Computed values

compound	space group	system	method	remark	result
Ge₅S₇Se₃	P3m1	-	DFT (LDA)	doubtful	DOS near EF (about ±0.4 eV) 0.170 states/eV per atom
NbSeSBr₂	C2/m	-	r²SCAN+D3(BJ)	-	calculated lowest direct band-gap energy E_dir 1.230 eV
HfNb₂TiO₈	Cmm2	-	DFT (PBE)	-	magnetic moment 0.2 μB/atom
HfSnO₄	I4₁md	N incorporated on the O sublattice (N_O) (next to 2 Hf and 1 Sn), 12.5% N-doped	r²SCAN+rVV10	-	calculated HOMO-LUMO energy gap ΔEHL 1.322 eV
AuCu5	P2/m	(001) surface, 19.3 Å film	DFT (PBE)	-	DOS near EF (about ±0.2 eV) 0.286 states/eV per atom
KYS2	R-3m	(11-20) surface, 6.1 Å film	HSE06@PBE	-	electron affinity (EA) 1.9 eV
NiPdGe₂(100) surface	Pmn2₁	3.5 Å slab	DFT (r2SCAN)	-	calculated band gap 0.0 eV
TiMoN₂	P6̄m2	-	DFT (LDA)	-	DOS near EF (about ±0.4 eV) 0.478 states/eV per atom